Calculated properties

Q: What does LDA on r²SCAN+rVV10 geometries give for a free-standing (101) film of 6 cation layers cut from polar orthorhombic (Pca21) ZrO2 (polar axis c, 1×2 cell, with 1 × (O²⁻ added on the positive face and O²⁻ taken off on the negative face) per 74 Å² cell) (remark: not checked against measurements)?
A: The electron potential energy in vacuum outside the positive polar surface minus that outside the negative one is 0.22 eV.